| Compound | Space group | System | Method | Remark | Defect formation energy [eV] |
|---|---|---|---|---|---|
| Ra2ZnBi2 intermetallic | C2/c, no. 15 | neutral Ra-site vacancy, 30-site supercell, all Δμ = 0 relative to the elemental phases | DFT-r2SCAN | - | 3.53 |
| Y2MnNi3Ga4 intermetallic | P-4m2, no. 115 | neutral Ni-site vacancy (5-fold site), 30-site supercell, all Δμ = 0 relative to the elemental phases | MACE-MPA-0 (machine-learned potential) | - | 0.92 |
| yttrium scandium oxide (Y3ScO6) | Cmc2_1, no. 36 | neutral Sc on the Y site (6-fold site), 40-site supercell, all Δμ = 0 relative to the elemental phases | DFT-HSE06 | doubtful: it includes the strain energy of another functional's geometry | 0.31 |
| TiSnSe2Te2 | P2/m, no. 10 | neutral Se-site vacancy, 24-site supercell, all Δμ = 0 relative to the elemental phases | MACE-MPA-0 (machine-learned potential) | doubtful: it includes the strain energy of another functional's geometry | 1.09 |
| In3Ga3PSb5 | Pmm2, no. 25 | neutral Ga on the Sb site (site 2 of 3), 24-site supercell, all Δμ = 0 relative to the elemental phases | DFT-PBEsol | - | 1.13 |
| potassium titanium tantalum oxide (K3TiTa2O9) | P-3m1, no. 164 | neutral Ti on the K site (site 1 of 2), 30-site supercell, all Δμ = 0 relative to the elemental phases | SOGGA11 | doubtful: it includes the strain energy of another functional's geometry | -4.72 |
| La2Ag3GaAl4 | P-4m2 | neutral Al vacancy (site 3 of 3), 30-atom cell, from the pure elements | PET-OMat-S (machine-learned potential) | - | 1.33 |
| Pb3SnS4 | Amm2 | neutral S-on-Pb antisite (site 1 of 2), 24-atom cell, from the pure elements | MACE-MPA-0 (machine-learned potential) | doubtful: it includes the strain energy of another functional's geometry | 2.16 |
| CaPbTi2O6 | Amm2 | neutral Ti interstitial, 40-atom cell, from the pure elements | DFT-HSE06 | doubtful: it includes the strain energy of another functional's geometry | 3.05 |
| Hg2Zn2OF6 | Fd-3m | neutral O vacancy, 44-atom cell, from the pure elements | DFT-HSE06 | doubtful: it includes the strain energy of another functional's geometry | 1.79 |
| TaNbCu3Al3 intermetallic | P4mm, no. 99 | neutral Al on the Nb site, 32-site supercell, all Δμ = 0 relative to the elemental phases | MACE-MPA-0 (machine-learned potential) | - | -0.66 |
| PdAl5 intermetallic | I4/mcm, no. 140 | neutral N interstitial defect, Al-rich case, periodic cell with 48 atoms | DFT-r2SCAN | - | -1.76 |
| silver copper chloride (AgCu2Cl4) | P-42m, no. 111 | neutral Cu-site vacancy, 28-site supercell, all Δμ = 0 relative to the elemental phases | DFT-HSE06 | doubtful: it includes the strain energy of another functional's geometry | 1.04 |
| Ga7P3As2Sb2 | P1, no. 1 | neutral Sb-site vacancy (site 2 of 2), 28-site supercell, all Δμ = 0 relative to the elemental phases | r2SCAN+D3(BJ)-ATM+SOC | doubtful: it includes the strain energy of another functional's geometry | 2.94 |
| BaMg4In8 | C2/m | neutral H interstitial, 26-atom cell, from the pure elements | DFT-PBEsol | - | 0.21 |
| YAlGe | I4/mmm | neutral Ge-on-Al antisite, 30-atom cell, from the pure elements | DFT-r2SCAN | - | 0.60 |
| titanium vanadium tungsten silicide (TiV2WSi8) | P2, no. 3 | neutral vanadium-site vacancy (10-fold site), 36-site supercell, all Δμ = 0 relative to the elemental phases | PET-OMAD-S (machine-learned potential) | - | 3.29 |
| CSi7 | P-4m2, no. 115 | neutral Si-site vacancy (site 1 of 4), C-rich case, periodic cell with 32 atoms | DFT-PBEsol | - | 2.59 |
| palladium copper antimonide (Pd12CuSb3) | P4/mmm, no. 123 | neutral Sb-site vacancy (site 1 of 2), 32-site supercell, all Δμ = 0 relative to the elemental phases | r2SCAN+SOC | doubtful: it includes the strain energy of another functional's geometry | 2.76 |
| HgMnO3 | R-3 | neutral Hg vacancy, 40-atom cell, from the pure elements | DFT-r2SCAN | - | 2.41 |
| hafnium nickel phosphide (HfNi11P) | C2/m, no. 12 | neutral Ni-site vacancy (next to 1 Hf, 12 Ni and 1 P), 26-site supercell, all Δμ = 0 relative to the elemental phases | DFT-PBEsol | - | 1.39 |
| MnSe | R-3m | neutral Se vacancy (site 1 of 2), 24-atom cell, Se-rich | DFT-r2SCAN | not the ground state; doubtful: it includes the strain energy of another functional's geometry | 4.05 |
| Sc4Ru3Pd intermetallic | P4/mmm, no. 123 | neutral Pd-site vacancy, 32-site supercell, all Δμ = 0 relative to the elemental phases | DFT-PBEsol | - | 2.38 |
| magnesium zinc sulfide (MgZn2S3) | P31m, no. 157 | neutral S on the Zn site (site 2 of 2), 36-site supercell, all Δμ = 0 relative to the elemental phases | PET-MAD-S 1.6+D3(BJ) (machine-learned potential) | - | 4.28 |
| sodium titanium selenide (NaTi5Se8) | C2/m, no. 12 | neutral Se-site vacancy (site 3 of 4), 28-site supercell, all Δμ = 0 relative to the elemental phases | MACE-MPA-0 (machine-learned potential) | - | 2.96 |
| CoNi3Cu2Al6 intermetallic | Amm2, no. 38 | neutral Al on the Ni site (site 1 of 3), 24-site supercell, all Δμ = 0 relative to the elemental phases | PET-OMat-S (machine-learned potential) | - | 1.85 |
| magnesium mercury zinc telluride (MgHg2Zn2Te5) | Cm, no. 8 | neutral Hg on the Zn site (site 1 of 2), 30-site supercell, all Δμ = 0 relative to the elemental phases | DFT-r2SCAN | - | 0.63 |
| Fe2Co intermetallic | I4/mmm, no. 139 | neutral Fe-site vacancy, Co-rich case, periodic cell with 27 atoms | SevenNet-0 (machine-learned potential) | doubtful: it relaxed to a cell whose proportions differ from the given one's by over 8% | 1.62 |
| zirconium titanium carbide (Zr6TiC7) | R-3m, no. 166 | neutral Zr-site vacancy (site 1 of 3), 42-site supercell, all Δμ = 0 relative to the elemental phases | DFT-PBEsol | - | 9.52 |
| cobalt germanide (Co2Ge) | P4/nmm, no. 129 | neutral B interstitial defect, Co-rich case, periodic cell with 24 atoms | DFT-HSE06 | doubtful: it includes the strain energy of another functional's geometry | 2.53 |
| LiNi2IO6 | R3, no. 146 | neutral Ni-site vacancy (site 1 of 2), 40-site supercell, all Δμ = 0 relative to the elemental phases | SCAN+rVV10 | doubtful: it includes the strain energy of another functional's geometry | 4.70 |
| Zr4AlC2Sb | P-6m2 | neutral Al-on-Zr antisite (site 2 of 2), 32-atom cell, from the pure elements | PET-OMat-S (machine-learned potential) | - | 2.14 |